First-principles data

gaseous Zr(NH2)(NMe2), name: amido(dimethylamido)zirconium; ωB97M-V without VV10//ωB97X-D3(BJ) (remark: a ground state's spin is unsure; spin-contaminated); magnitude of the dipole moment: 0.96 D
isolated system of one neutral lithium atom and one neutral lutetium atom, lowest-lying state found, taken as positive with the positive pole at Lu; scalar-relativistic r2SCAN; dipole moment at a separation of 1.5 Å: 0.30 D; dipole moment at a separation of 1.6 Å: 0.00 D; dipole moment at a separation of 1.8 Å: -0.33 D; dipole moment at a separation of 2 Å: -0.38 D; dipole moment at a separation of 2.2 Å: -0.37 D; dipole moment at a separation of 2.4 Å: -0.44 D
gaseous IrCl(PF3), name: chloro(trifluorophosphine)iridium; ωB97M-V without VV10//ωB97X-D3(BJ); magnitude of the dipole moment: 2.73 D
isolated system of one neutral beryllium atom and one neutral fluorine atom, lowest-lying state found, taken as positive with the positive pole at F; scalar-relativistic r2SCAN; dipole moment at a separation of 0.6 Å: 1.69 D; dipole moment at a separation of 0.7 Å: 1.06 D; dipole moment at a separation of 0.8 Å: 0.77 D; dipole moment at a separation of 0.9 Å: 0.49 D; dipole moment at a separation of 1 Å: 0.19 D; dipole moment at a separation of 1.1 Å: -0.15 D
gaseous Al(nPr)Cl, name: chloro(propyl)aluminium; ωB97M-V without VV10//ωB97X-D3(BJ); magnitude of the dipole moment: 2.18 D
isolated system of one neutral silicon atom and one neutral tantalum atom, lowest-lying state found, taken as positive with the positive pole at Ta; scalar-relativistic r2SCAN; dipole moment at a separation of 0.6 Å: 4.04 D; dipole moment at a separation of 0.7 Å: 3.94 D; dipole moment at a separation of 0.8 Å: 3.13 D; dipole moment at a separation of 0.9 Å: 2.60 D; dipole moment at a separation of 1 Å: 1.91 D; dipole moment at a separation of 1.1 Å: 2.18 D
gaseous BiH2(SiH3); PBE0-D3(BJ); magnitude of the dipole moment: 0.87 D; E(HOMO): -7.28 eV; theoretical energy difference between the LUMO and the HOMO: 6.60 eV; zero-point vibrational energy: 96.3 kJ/mol; standard molar entropy at 298 K: 315 J/(mol K); harmonic frequency of the mode with the highest IR intensity: 1827 cm^-1
gaseous ZnBr2, name: zinc dibromide; ωB97M-V without VV10//ωB97X-D3(BJ); magnitude of the dipole moment: 0.00 D
isolated system of one neutral helium atom and one neutral boron atom, lowest-lying state found, taken as positive with the positive pole at B; scalar-relativistic r2SCAN; dipole moment at a separation of 0.6 Å: -1.37 D; dipole moment at a separation of 0.7 Å: -1.53 D; dipole moment at a separation of 0.8 Å: -1.62 D; dipole moment at a separation of 0.9 Å: -1.66 D; dipole moment at a separation of 1 Å: -3.37 D; dipole moment at a separation of 1.1 Å: -3.10 D
gaseous Zr(NCO)(OMe)3; PBE0-D3(BJ); magnitude of the dipole moment: 4.67 D; E(HOMO): -7.92 eV; theoretical energy difference between the LUMO and the HOMO: 7.46 eV; zero-point vibrational energy: 360.9 kJ/mol; standard molar entropy at 298 K: 528 J/(mol K); harmonic frequency of the mode with the highest IR intensity: 2342 cm^-1
gaseous RhCp(CNMe), name: (cyclopentadienyl)(methyl isocyanide)rhodium; ωB97M-V without VV10//ωB97X-D3(BJ) (remark: a ground state's spin is unsure); magnitude of the dipole moment: 4.47 D
gaseous Ge(guan)2, guan: N,N'-diisopropyl-2-dimethylamidoguanidinato; PBE0-D3(BJ); magnitude of the dipole moment: 2.01 D; E(HOMO): -5.26 eV; theoretical energy difference between the LUMO and the HOMO: 4.98 eV; zero-point vibrational energy: 1524.7 kJ/mol; standard molar entropy at 298 K: 824 J/(mol K); harmonic frequency of the mode with the highest IR intensity: 1596 cm^-1